* h-boron nitride, C–vacancy defect pair (CB–VN), at the measured lattice, charge 0, atom: C with 2 N at 1.38 Å, part of the defect: HSE06 ΔSCF on r2SCAN geometries (remark: such values missed their lab check) core-level C 1s binding-energy shift (relative to C on N's site at charge -1) 5.98 eV
* clean rutile-TiO2(110) slab, C atom (in C6H18HfN3; bonded to 3 H and N; one of 6 alike) of reacted Hf(NMe2)4 (split into C6H18HfN3 (on O and Ti) and C2H6N (on Ti)), coverage 0.87 × 10¹⁴ cm⁻²: r2SCAN ΔSCF on r2SCAN+rVV10 geometries (remark: not checked against measurements; other products may be lower) core-level C 1s binding-energy shift (relative to C bonded to 3 H and N in gaseous Hf(NMe2)4, a mean over 8 such atoms) 0.14 eV, initial-state part of the C 1s shift (relative to C bonded to 3 H and N in gaseous Hf(NMe2)4, a mean over 8 such atoms) 1.60 eV, final-state (screening) part of the C 1s shift (relative to C bonded to 3 H and N in gaseous Hf(NMe2)4, a mean over 8 such atoms) -1.46 eV
* β-Si3N4(0001) with 6.0 NH2 and 6.0 NH per nm², C atom (in a molecule with no bond to the surface; bonded to 3 H and C; one of 4 alike) of intact adsorbed Si(OEt)4, coverage 0.67 per nm²: r2SCAN ΔSCF on r2SCAN+rVV10 geometries (remark: not checked against measurements) core-level C 1s binding-energy shift (relative to C bonded to 3 H and C in gaseous Si(OEt)4) -0.67 eV, initial-state part of the C 1s shift (relative to C bonded to 3 H and C in gaseous Si(OEt)4) 0.03 eV, final-state (screening) part of the C 1s shift (relative to C bonded to 3 H and C in gaseous Si(OEt)4) -0.70 eV
* bare, unpassivated (10-10) AlN, C atom (bonded to 2 F, and to N and Al of the surface) of intact adsorbed CF2, coverage 1.08 × 10¹⁴ cm⁻²: PBEsol ΔSCF on r2SCAN+rVV10 geometries (remark: not checked against measurements; at best metastable, as a reacted form is lower) core-level C 1s binding-energy shift (relative to C bonded to 2 F in gaseous CF2) -4.90 eV